DFT results

We ran r2SCAN+D3(BJ) on Sr2OIBr (No. 46) (remark: doubtful: it includes the strain energy of another functional's geometry) and found that its energy of mixing ΔE_mix (reference states: Sr2OI2 and Sr2OBr2, both in space group Ibam) is 9.777 meV/atom.